monoclinic vanadium tin selenide (VSnSe$_4$) (space group P2/m), 2D slab, 1L / PBE+D3(BJ) / enthalpy of formation -0.34 eV/atom
monoclinic InGa$_5$As$_2$PSb$_3$ (space group Cm) / SevenNet-l3i5 (machine-learned potential) / enthalpy of formation -0.22 eV/atom
Cs2SnI6 (space group Fm-3m) / PBEsol+D3(BJ) / enthalpy of formation -1.65 eV/atom
HT-clinoenstatite MgSiO$_3$ / SevenNet-0 (machine-learned potential) / enthalpy of formation -2.84 eV/atom [observed: MgSiO3 (enstatite, Pbca): formation enthalpy -1549 kJ/mol (298 K)]
rhombohedral cadmium hafnium oxide (CdHfO$_3$) (space group R32) / PBE / enthalpy of formation -2.50 eV/atom
rhombohedral Co-Cu compound Co$_2$Cu$_3$ (space group R$\bar{3}$m) / PBE / enthalpy of formation 0.12 eV/atom
monoclinic Pb$_6$S$_3$Se$_2$Te (space group C2/m) / PET-MAD-S 1.6 (machine-learned potential) / enthalpy of formation -0.65 eV/atom
trigonal lead hafnium titanium oxide (Pb$_3$Hf$_2$TiO$_9$) (space group P3m1) / PBEsol / enthalpy of formation -2.57 eV/atom
rhombohedral Mg$_4$Ti$_2$SiGeO$_{12}$ (space group R3) / PBE / enthalpy of formation -2.64 eV/atom
rhombohedral In$_3$Al$_2$P$_3$As$_2$ (space group R3m) / PET-MAD-S 1.6 (machine-learned potential) / enthalpy of formation -0.46 eV/atom
orthorhombic Ga$_3$Al$_2$AsSb$_4$ (space group Imm2) / rSCAN (remark: doubtful: it includes the strain energy of another functional's geometry) / enthalpy of formation -0.28 eV/atom
cubic ordered Zn$_{0.75}$Hg$_{0.25}$S (space group P$\bar{4}$3m) / MACE-MPA-0 (machine-learned potential) / enthalpy of formation -0.63 eV/atom
tetragonal Ga$_2$Al$_2$P$_3$N (space group I$\bar{4}$2m) / PW91 (remark: doubtful: it includes the strain energy of another functional's geometry) / enthalpy of formation -0.55 eV/atom
monoclinic Tl$_3$AlGa$_2$Se$_5$Te (space group Cm) / SevenNet-0+D3(BJ) (machine-learned potential) / enthalpy of formation -0.38 eV/atom
HfZrS4 (space group C2/m), sheet, 1 layer / PET-OMAD-S (machine-learned potential) (remark: doubtful: it includes the strain energy of another functional's geometry) / enthalpy of formation -1.58 eV/atom
tetragonal magnesium cadmium zinc selenide (MgCd$_2$ZnSe$_4$) (space group I$\bar{4}$) / PBE / enthalpy of formation -0.79 eV/atom
α-cristobalite GeO2 (space group P41212) / PBEsol+D3(BJ) (remark: doubtful: it includes the strain energy of another functional's geometry) / enthalpy of formation -1.63 eV/atom [observed: GeO2 (phase not stated): formation enthalpy -580 kJ/mol, or -2.004 eV/atom (298 K)]
Al6As2PSb3 (space group P31m) / SevenNet-0+D3(BJ) (machine-learned potential) / enthalpy of formation -0.25 eV/atom
FePtNi (space group P3m1) / SevenNet-0 (machine-learned potential) / enthalpy of formation 0.08 eV/atom
orthorhombic SrBiO$_2$Br (space group Cmcm) / PBE / enthalpy of formation -1.98 eV/atom
trigonal In$_3$GaTeSe$_3$ (space group P3m1) / PBE+D4 (remark: doubtful: it includes the strain energy of another functional's geometry) / enthalpy of formation -0.45 eV/atom
Ba3SrSc2Nb2O12 (space group P4mm) / PBE / enthalpy of formation -3.07 eV/atom
trigonal ordered Ga$_{0.5}$Al$_{0.5}$N (space group P3m1) / PBE+D3 (remark: doubtful: it includes the strain energy of another functional's geometry) / enthalpy of formation -1.01 eV/atom
rhombohedral ordered In$_{0.5}$Ga$_{1.5}$O$_3$ (space group R3) / SCAN (remark: doubtful: it includes the strain energy of another functional's geometry) / enthalpy of formation -2.01 eV/atom
orthorhombic magnesium cadmium mercury telluride (MgCdHgTe$_3$) (space group C222) / PBE+D3(BJ) (remark: doubtful: it includes the strain energy of another functional's geometry) / enthalpy of formation -0.42 eV/atom
Li6ZnGa2 (space group C2/m) / PBEsol / enthalpy of formation -0.16 eV/atom
β-CdIn$_2$Se$_4$ (space group I$\bar{4}$) / rSCAN (remark: doubtful: it includes the strain energy of another functional's geometry) / enthalpy of formation -0.73 eV/atom
cubic ordered KI$_{0.75}$Cl$_{0.25}$ (space group Im$\bar{3}$m) / r2SCAN / enthalpy of formation -1.84 eV/atom
rhombohedral manganese nickel gold antimonide (Mn$_2$NiAuSb$_2$) (space group R3m) / PBEsol / enthalpy of formation -0.01 eV/atom
cubic ordered Al$_{0.875}$Ga$_{0.125}$ (space group Fm$\bar{3}$m) / r2SCAN / enthalpy of formation 0.02 eV/atom
monoclinic TiSnSSe$_3$ (space group Pm) / PBE (remark: doubtful: it includes the strain energy of another functional's geometry) / enthalpy of formation -0.69 eV/atom
tetragonal BaTaNO$_2$ (space group P4/mmm) / PBEsol / enthalpy of formation -2.42 eV/atom